Calculations on N on O's site in amorphous InGaZnO4 of low density (5.53 g/cm³) (at an O site originally bonded to Ga at 1.81 Å, Ga at 1.90 Å, In at 2.14 Å, Fermi level at the conduction band minimum, against ½N2 and ½O2) with DD-PBE0 (remark: a learned potential made the glass; not checked against measurements, and a related check on crystals missed; one site in one model) yield an E_form, charge state +1 of 6.51 eV and an E_form, charge state -1 of 3.64 eV.